{"formula": "gas-phase reaction Ru(C2H5)Cp(CO)2 + Si(NH2)4 → Ru(NHSi(NH2)3)Cp(CO)2 + C2H6", "case": "second reactant: a molecular model of an amino group; surface modeled: silicon nitride", "xc": "ωB97X-D3(BJ)", "r_Ru–N (new bond in product 1) [Å]": 2.07, "MBO of the newly formed Ru–N bond in product 1": 0.75, "Ru Hirshfeld charge (first product) [e]": 0.39, "length of the newly formed H–C bond in the second product [Å]": 1.10, "H-C Mayer BO (bond formed, product 2)": 0.98}
{"formula": "gaseous Ru(NH2)2⁺", "case": "doublet, cation of: diamidoruthenium", "xc": "ωB97X-D3(BJ)", "center-to-ligand Ru-N separation [Å]": 1.808, "angle subtended at Ru by two N atoms [degrees]": 114}
{"formula": "gaseous Ru(tBu-dad)⁻", "case": "doublet, anion of: (1,4-di-tert-butyl-1,4-diazabutadiene)ruthenium", "xc": "ωB97X-D3(BJ)", "center-to-ligand Ru-N separation [Å]": 1.935, "angle subtended at Ru by two N atoms [degrees]": 83}
{"formula": "gaseous Ru(Me-amd)2", "case": "Me-amd: N,N'-dimethylacetamidinato", "xc": "PBE0-D3(BJ)", "central-atom-to-ligand Ru-N distance [Å]": 2.051, "central Ru atomic charge from intrinsic atomic orbitals [e]": 0.67, "central-atom Ru charge from Bader charge analysis [e]": 0.97}